At the r2SCAN meta-GGA level, In-site-doped InAs (F-43m) with 6.6×10²⁰ Zn atoms per cm³ (3.7% of that sublattice) (non-SOC calculation, ordered array of charge-neutral dopants, undoped r2SCAN+rVV10 cell parameters) (remark: the same calculation in HSE06 missed its lab check) shows a computed Eg(charged) − Eg(neutral) for the undoped host with as many holes in jellium of 0.012 eV, an absorption-edge blueshift for the pristine host with as many holes and a uniform compensating background of 0.442 eV, an optical effective mass of the undoped host with the same number of holes in a jellium background of 0.482 m0 and a ħω_p (unscreened, undoped host with jellium background, equal hole density) of 1.37 eV. At the HSE06 on r²SCAN geometries level, a Ga atom (bonded to 4 O; 3.52 Å from the defect) at an O vacancy (charge 0; the missing O was bonded to 2 In, 1 Ga and 1 Zn; nearest metals Ga at 1.8 Å, In at 2.1 Å, In at 2.1 Å, Zn at 2.5 Å and Ga at 3.5 Å) in a-InGaZnO (In:Ga:Zn = 5:1:3) (remark: such values missed their lab check; a learned potential made the glass) shows a C_Q (e²qQ/h) of ⁷¹Ga of 8.5 MHz. According to r²SCAN on r²SCAN+rVV10 geometries, a B atom (bonded to 3 Cl, and to O of the surface) of intact adsorbed BCl3 on bare (0001) surface of α-Al₂O₃ (surface coverage 0.73 nm⁻²) (remark: at best metastable, as a reacted form is lower; a bond of the surface opens) has a B Bader charge (ground state) of 2.12 e, a Bader atomic charge q(B) in the core-hole final state, hole charge counted of 1.07 e and an adsorbate's uptake of Bader electrons in response to core ionisation (overstates the charge transfer) of 0.50. At the r2SCAN meta-GGA level, an O atom (neighbours Zn at 1.95 Å (which has 4 O), In at 2.13 Å (4 O), In at 2.17 Å (5 O), In at 2.29 Å (5 O); 2.46 Å from the defect) at an O vacancy holding one H (charge +1; as H on metal; the missing O was bonded to 3 In; nearest metals In at 1.8 Å, In at 2.2 Å, In at 2.3 Å, In at 3.2 Å and In at 3.6 Å) in amorphous In-Ga-Zn oxide (In:Ga:Zn = 10:1:1) (remark: such values missed their lab check; a learned potential made the glass) shows a ¹⁷O NMR quadrupolar coupling parameter C_Q of 2.07 MHz and a ηQ of 0.11. At the r²SCAN+rVV10 level, (La, Sc) co-doped Ruddlesden-Popper Sr₃Ti₂O₇ (2 La on Sr sites and 2 Sc on Ti sites per 2 formula units) (most stable ordering identified (P-1), optimized at zero stress) (remark: not checked against measurements) shows an average length of the bonds to strontium of 2.706 Å, a d_min of Sr bonds of 2.448 Å, an effective CN of Sr atoms of 9.2, a maximum Sr displacement from the ideal position of 0.06 Å, an average length of the bonds to lanthanum of 2.521 Å and a d_min of La bonds of 2.327 Å. At the ωB97M-V//ωB97X-D3(BJ) level, the gas-phase reaction InOBr⁻ → InO + Br⁻ (remark: not checked against measurements) shows a 0 K dissociation energy of 1.45 eV. According to GGA-PBEsol, Hᵢ migration in sinoite (disilicon dinitride oxide) (path: the lowest for long-range travel along one line, charge -1) (remark: a rival form or path lies close; not checked against measurements) has a migration volume ΔVm = ∂Em/∂P of -3.6 Å³, a rate of change of the diffusion barrier with equibiaxial tensile strain in the (001) plane of 66 meV/% and a strain derivative of the migration barrier for uniaxial stress along [100] (tensile strain positive) of 63 meV/%. At the ωB97M-V//ωB97X-D3(BJ) level, the gas-phase dissociative electron attachment e⁻ + HfOBr2 → HfBr2 + O⁻ (remark: not checked against measurements; spin-contaminated) shows a 0 K thermochemical limit for the reaction of 5.69 eV.